Computed values

Hg-1223 (Ba2Ca2Cu3HgO8) | r²SCAN+U | average volume per atom: 15 A^3/atom
SrIrIn3 [P2_1/m] | r2SCAN | average volume per atom: 25 A^3/atom
ZrCoIr2 [P4/mmm] | r2SCAN | average volume per atom: 15 A^3/atom
PoSe [P1] | r²SCAN+rVV10 | average volume per atom: 31 A^3/atom